SiH2OC(CH3)(CHC(CH3)(O))* on Mo(111) by r²SCAN+rVV10//rev-vdW-DF2 (remark: the same calculation in rev-vdW-DF2 missed its lab check; some starts fell apart, so it may be short-lived) => formation energy ΔE_f with respect to gaseous CH4, H2O, SiH4 and H2 0.57 eV
silicon, Li_i-V_Si associate, net spin moment: 3 μB for charge 0, 2 μB for charge -1 by DD-r²SCAN (remark: the spin is unsure) => (0/-) acceptor level above the valence band 0.69 eV, (0/-) acceptor level below the conduction band 0.46 eV
hydroxylated monoclinic HfO2(-111) surface bearing 2.3 terminal OH/nm² and 2.3 bridging OH/nm², after 1.5 OH/nm² were substituted by F, reaction OH(surface) + 1/2 F2(g) → F(surface) + 1/2 O2(g) + 1/2 H2(g), 1.31 nm² supercell by HSE06//r²SCAN+rVV10 (remark: not checked against measurements) => mean ΔE_rxn from zero up to this coverage -0.87 eV
iridium (Fm-3m), suspended (111)-oriented film, 0.67 nm in thickness,, 3-atomic-layer slab, ordered H adsorption on the top side at a coverage of 7.8 × 10¹⁴ atoms/cm² by r²SCAN (remark: this method missed its lab check on elements' work functions) => (Φ_top + Φ_bottom)/2 5.41 eV
amorphous Si3N4 with 4.3 NH2 and 4.3 NH per nm², reaction [C5H7O2]* + Ru(dmbd)(CO)3 → [C5H7O2]Ru(dmbd)(CO)2* + CO (Ru(dmbd)(CO)3 = tricarbonyl(2,3-dimethylbutadiene)ruthenium) at a full inhibitor layer of acetylacetone (enol) (bound by Hacac + NH2* → C5H7O2* + NH3; 3.4 per nm²), 1.16 nm² cell, gas at 10 Pa by transition-state theory on HSE06-D3(BJ)//r²SCAN+rVV10 (remark: not checked against measurements; its edge-sharing tetrahedra may be unusually reactive; one patch of a glass that a learned potential made; the slab has a lower form; with estimated vibrations) => E_a,des of the gaseous product at 250 °C (Arrhenius) 0.21 eV, log10 k in s⁻¹ for the product desorption step at 250 °C 10.6
gaseous In(CH2Ph)Cl2, name: (benzyl)dichloroindium by ωB97X-D3(BJ) => zero-point vibrational energy (ZPVE) 3.308 eV
a-In-Zn-O (In:Zn = 1:1) containing an O_i defect, -1 charge state, O coordinated to one Zn at 1.97 Å and two In at 2.21 and 2.55 Å by r²SCAN (remark: a learned potential made the glass; a lower form of another sort isn't counted) => atoms-in-molecules (AIM) charge on that oxygen atom -0.90 e
loss of one O atom from adsorbed CO2 to the surface, forming CO* and O*, on Al-terminated Al3Ta(110) by RPBE//rev-vdW-DF2 (remark: not checked against measurements) => ΔE_rxn (species adsorbed separately) -0.73 eV
IGZO (P2/m), S_O, row-wise ordering of Ga and Zn, pseudo-Cs defect with charge q = +1 and electron spin S = 1/2, O lattice site with a coordination shell of 2 Ga and 2 Zn at ⟨d⟩ = 2.03 Å by r²SCAN on HSE06 geometries (remark: this charge is never the stable one) => combined contribution of all gallium atoms to the net spin magnetisation -0.01 electrons, combined contribution of all indium atoms to the net spin magnetisation 0.00 electrons, combined contribution of all oxygen atoms to the net spin magnetisation 0.46 electrons, combined contribution of all sulfur atoms to the net spin magnetisation 0.48 electrons, combined contribution of all zinc atoms to the net spin magnetisation 0.08 electrons
As substituting for Si at the coincidence interface of C54 TiSi2(001) with Si-terminated 3C-SiC(111), one solute atom per 0.59 nm², matched at 3:7 surface cells, rotated by 10.7°, SiC strained by 1.6% and 1%, with a the shortest axis and c the longest by PBEsol (remark: the same calculation in r2SCAN missed its lab check; an idealized interface, with no sites tried inside the SiC; includes a transfer of charge that parted faces wouldn't have) => solute-induced change in the work of separation per solute atom in the Rice-Wang model, solute on the SiC side after fracture (negative = embrittling) -0.51 eV
second transition state in the aqueous cleavage of the Si-F bond of Si(OH)3-F by acid hydrolysis with H3O⁺, 3 further explicit waters, etchant at 1 mol/L, associative path; at this point: Si-F breaks and 2 H transfers by B3LYP-D4/C-PCM => r(Si–F_leaving) 2.275 Å, imag. freq. (abs. value) 246 cm^-1
one Ag atom filling a single Ni vacancy 0.7 Å beneath the Si-terminated (111) facet of NiSi2, relaxed Ag position: off-site by rev-vdW-DF2 (remark: this method missed its lab check on pure metals; reference state: metastable, as a structure with a displaced host atom lies lower) => E_segr from a like site at 3.8 Å depth to this site (negative if exothermic) -1.10 eV
RuAl (Pm-3m), in shear on (112) along [-1-11], other stresses relaxed by r²SCAN => shear modulus G at small strain 103 GPa
slab model of the orthorhombic Pca21 Hf0.5Zr0.5O2 (011) surface (free-standing, 8 cation layers), polar axis c, Hf and Zr in alternate planes, in-plane lattice relaxed, with areas as cut, with 1 × (OH⁻ added on the positive face and H⁺ added on the negative face) per 37 Å² cell by one-shot HSE06 on r²SCAN+rVV10 orbitals and geometries (remark: not checked against measurements; sensitive to the arrangement of H; the k-mesh can miss a band edge) => electron affinity from the bulk CBM at the positive polar surface 2.27 eV, E_ea relative to the bulk conduction-band edge (negatively polarised face) 1.27 eV
SiO2/Si3N4 (model 2), N atom (bonded to 3 Si at 1.69 to 1.97 Å; 2.0 Å from the defect's centre; 0.6 Å into the amorphous Si3N4 from the interface) at a Si dangling bond (backed by three N) (charge -1; 2.5 Å into the amorphous Si3N4 from the interface) in a stack by HSE06 ΔSCF (remark: atoms' shifts narrowly missed their lab check; one small model of the interface) => defect-induced shift in the N 1s binding energy of the same atom -1.65 eV
4H-silicon carbide, Ga_C, 4H structure, defect on C_h with net charge +2 and 3 unpaired electrons, carrier scattering not included, mean over crystal directions by r²SCAN + T-matrix and Boltzmann transport (remark: this method missed its lab check on dopants that give free carriers; the defect's scattering is probably a little low; leaves out scattering by the defect's spin or reorientation) => concentration of defects at which the phonon thermal conductivity at 300 K falls by 10% 1.6e+18 per cm³, concentration of defects at which the phonon thermal conductivity at 300 K falls by 50% 4.9e+19 per cm³